DFT results

| formula | space group | method | result |
|---|---|---|---|
| CoCu2Li | P-6m2 | r2SCAN | cell volume per atom 11.6 Å^3/atom |
| Hf3LaN5 | Cm | PBEsol | cell volume per atom 14.0 Å^3/atom |
| CdHf2O6Sr | R3 | r2SCAN | magnetic moment per atom 0.00 μB/atom |
| Ba2CuZn2As3 | P63/mmc | HSE06 | magnetic moment per atom 0.00 μB/atom |
| CaLa2P2 | I4/mmm | r2SCAN | magnetic moment per atom 0.07 μB/atom |
| AlH5K2Na | C2/m | r2SCAN | magnetic moment per atom 0.00 μB/atom |
| cadmium disulfate | P-1 | r2SCAN | K0 14 GPa |
| H2Si3 | Pmna | PBE | theoretical Eg 0.99 eV |